Calculated properties

Within SCAN, VNiGe (P-6m2) is found to have a density of electronic states g(E) within roughly 0.2 eV on either side of the Fermi level of 1.004 states/eV per atom and an avg. Fermi velocity v_F of 1.895 10⁵ m/s.